DFT results

Ag2TaNbO6 [R3], on the lattice of Na2TaNbO6 | DFT (PBEsol) | average nearest-neighbour interatomic distance 2.024 Å | avg. NN distance at the Ag site (6 neighbors) 2.558 Å
zinc germanium dinitride (ZnGeN₂) [#187], in the ZnSiN₂ lattice | PBE+D3(BJ) | average nearest-neighbour interatomic distance 1.811 Å | avg. NN distance at the Ge site (3 neighbors) 1.811 Å